Calculated properties

amorphous In-Ga oxide (In:Ga = 1:2), O atom (bonded to 1 In and 2 Ga; 1.68 Å from the defect) at interstitial H (charge +1; as a hydroxyl; nearest metals Ga at 2.5 Å, Ga at 2.6 Å, Ga at 2.8 Å, Ga at 2.9 Å and In at 3.1 Å) | LAK on r2SCAN geometries (remark: such values missed their lab check; a learned potential made the glass; includes a lasting rearrangement of the glass) | ¹⁷O quadrupolar coupling constant C_Q -3.75 MHz
amorphous oxide with a metal composition of In:Ga:Zn = 2:3:1, O atom (bonded to 1 In and 2 Ga; 3.28 Å from the defect) at an O vacancy with one H 2.1 Å away (charge -1; as H on metal; the missing O was bonded to 1 In and 2 Ga; the metals nearest to the vacant site are Ga at 1.6 Å, Ga at 1.6 Å, In at 2.3 Å, Ga at 3.5 Å and Ga at 3.8 Å) | r2SCAN (remark: such values missed their lab check; a learned potential made the glass; metals trap two of the electrons, and in HSE06 such forms are almost never as stable as charge +1) | ¹⁷O quadrupolar coupling constant C_Q 2.86 MHz | quadrupole asymmetry parameter η 0.71
a-In-Zn-O (cation ratio In:Zn = 5:1), O atom (neighbours In at 2.11 Å (which has 5 O), In at 2.12 Å (5 O), In at 2.23 Å (6 O), In at 2.27 Å (6 O); 3.8 Å from the defect) at an O vacancy (charge +2; the missing O was bonded to 3 In; nearest metals In at 1.9 Å, In at 2.1 Å, In at 3.0 Å, In at 3.6 Å and In at 3.7 Å) | r2SCAN (remark: such values missed their lab check; a learned potential made the glass; includes a lasting rearrangement of the glass) | ¹⁷O quadrupolar coupling constant C_Q 4.00 MHz | quadrupole asymmetry parameter η 0.64
amorphous In-Zn oxide (In:Zn = 2:1), O atom (bonded to 2 In and 2 Zn; 2.86 Å from the defect) at an O vacancy (charge +2; the missing O was bonded to 1 In and 3 Zn; nearest metals Zn at 1.8 Å, Zn at 2.0 Å, In at 2.7 Å, Zn at 2.7 Å and In at 3.3 Å) | LAK on r2SCAN geometries (remark: such values missed their lab check; a learned potential made the glass) | ¹⁷O quadrupolar coupling constant C_Q 2.89 MHz